Computed values

crystal; case; method; remark; C_Q(¹⁷O) [MHz]
amorphous InGaZnO4 of low density (5.24 g/cm³); O atom (bonded to 2 In and 1 Ga at 1.88 to 2.14 Å), defect-free, quenched sample 6; LAK on r2SCAN geometries; "such values missed their lab check; a learned potential made the glass; the sign means little, as η is near 1"; -3.64